SnIr2O7 in C2/c, no. 15 | r2SCAN+rVV10 | maximum local magnetic moment 0.31 μB | Js 0.00 T | magnitude of the spin polarization at the Fermi level 0.00 % | energy of the lowest non-ferromagnetic order relative to the ferromagnetic state -19 meV per magnetic atom
Cu2CoSbO5 in C2 | r2SCAN+U+rVV10 (remark: the magnetic order is undecided) | maximum local magnetic moment 2.62 μB | Js 0.05 T | magnitude of the spin polarization at the Fermi level 36 % | energy of the lowest non-ferromagnetic order relative to the ferromagnetic state -13 meV per magnetic atom
Fe2ZnGa3Ge2 in P2_1/c, no. 14 | r²SCAN | maximum local magnetic moment 0.59 μB | Js 0.09 T | magnitude of the spin polarization at the Fermi level 100 % | energy of the lowest non-ferromagnetic order relative to the ferromagnetic state 16 meV per magnetic atom
Mg2Nb3VN6 in P6_3/mcm, no. 193 | r²SCAN (remark: the magnetic order is undecided) | maximum local magnetic moment 0.83 μB | Js 0.00 T | magnitude of the spin polarization at the Fermi level 0.00 % | energy of the lowest non-ferromagnetic order relative to the ferromagnetic state -4 meV per magnetic atom
Co3Ni4 in Immm, no. 71 | r²SCAN | maximum local magnetic moment 2.02 μB | Js 1.33 T | magnitude of the spin polarization at the Fermi level 59 % | energy of the lowest non-ferromagnetic order relative to the ferromagnetic state 38 meV per magnetic atom
Cr2Ti3SiO10 in C2, no. 5 | HSE06 | maximum local magnetic moment 2.40 μB | Js 0.00 T | energy of the lowest non-ferromagnetic order relative to the ferromagnetic state -7 meV per magnetic atom
La4O5 in P-3m1, no. 164 | r²SCAN (remark: the magnetic order is undecided) | maximum local magnetic moment 0.10 μB | Js 0.00 T
Mn6GaGe in P4/mmm, no. 123 | revTPSS | maximum local magnetic moment 2.84 μB | Js 0.32 T | magnitude of the spin polarization at the Fermi level 64 % | energy of the lowest non-ferromagnetic order relative to the ferromagnetic state -86 meV per magnetic atom
FeVF4 in Cmmm, no. 65 | r2SCAN+U | maximum local magnetic moment 3.46 μB | Js 0.16 T | energy of the lowest non-ferromagnetic order relative to the ferromagnetic state -19.5 meV per magnetic atom
Cu2SiO3(SeO3) in P1, no. 1 | r2SCAN+rVV10 | maximum local magnetic moment 0.68 μB | Js 0.00 T | energy of the lowest non-ferromagnetic order relative to the ferromagnetic state -42 meV per magnetic atom
CaMnO(SeO3) in P-1, no. 2 | r2SCAN+U | maximum local magnetic moment 4.08 μB | Js 0.00 T | energy of the lowest non-ferromagnetic order relative to the ferromagnetic state -83 meV per magnetic atom
Cu5Al3F24 in P2/m, no. 10 | r2SCAN+U (remark: the magnetic order is undecided) | maximum local magnetic moment 1.24 μB | Js 0.05 T | energy of the lowest non-ferromagnetic order relative to the ferromagnetic state -49 meV per magnetic atom